Computed values

Formula  System  Method  Remark  W 4f7/2 BE (vs. E_F, one-point calibration to experiment) [eV]  W 4f7/2 chemical shift referenced to the substrate's own W 4f7/2 line [eV]
clean W(110) surface  surface W atom (bonded to 10 W, and to N and Ta of the adsorbate; 0.2 Å above the adsorbate-free surface's top heavy atom) beside the adsorbed product of the step Ta(NMe2)5 → Ta(NMe2)4* + NMe2*, coverage 0.88 × 10¹⁴ cm⁻²  RPBE ΔSCF on r2SCAN+rVV10 geometries  its lab check passed, but had no case like this; the product may have lower forms  31.21  -0.18